Hg8Zn7NiO16 (space group #12) was studied in r2SCANh, where its formation enthalpy equals -0.9 eV/atom.

Within r²SCAN, a (103)-oriented surface of SmCu2Ga2 (space group #139) (slab: large) is found to have an E_ads of H2O (r2SCAN) of -0.81 eV, an E_ads of NH3 (r2SCAN) of -0.99 eV and a H2O adsorption energy minus NH3 adsorption energy with the r2SCAN meta-GGA functional of 0.177 eV.

Within r²SCAN, Ti2MoHg (space group #123) is found to have a formation enthalpy of -0.2 eV/atom.

Ag16Ta15ReO48 (space group #148) was studied in r²SCAN, where its formation enthalpy equals -2.2 eV/atom.

Within r²SCAN, BiAuO2 (space group #15) is found to have a mass density of 9.44 g/cm³, an energy above the lowest-energy combination of other phases of 112 meV atom⁻¹ and an atomization energy per atom of 3.60 eV/atom.

Y2Si3O3N4 (space group #113) was studied in HSE06, where its formation enthalpy equals -2.2 eV/atom.

Within r²SCAN, Zr3Bi2Te (space group Cmcm) is found to have a mass density of 9.15 g/cm³, an energy above the lowest-energy combination of other phases of 2 meV atom⁻¹, an atomization energy per atom of 4.65 eV/atom and a density of states at the Fermi level of 0.16 per eV per atom.

Within r2SCAN+rVV10, the (010) surface of MgHg2Te3 (space group Cc) is found to have a semilocal electron affinity χ = E_vac − EC of 4.56 eV and a semi-local DFT ionization potential (IP) of 5.35 eV.

Within HSE06, AgZnGaSe3 (space group #8) is found to have a calculated VBM–CBM gap of 1.1 eV.

Within r²SCAN, ZrTiAg (space group P4/nmm) is found to have a shear modulus μ of 41 GPa and a Young's modulus (Y) of 109 GPa.

wurtzite magnesium sulfide was studied in r²SCAN, where its mass density equals 2.06 g/cm³, its energy above the lowest-energy combination of other phases equals 23 meV atom⁻¹ and its atomization energy per atom equals 3.99 eV/atom. Measurements on MgS (Fm-3m) find a density of 2.68 g/cm³ (pycnometry) and a cohesive energy of 185 kcal/mol (298 K).

Ba3V4O13 (space group C2/c) was studied in an optimally tuned hybrid with spin-orbit coupling, where its calculated VBM–CBM gap equals 5.5 eV.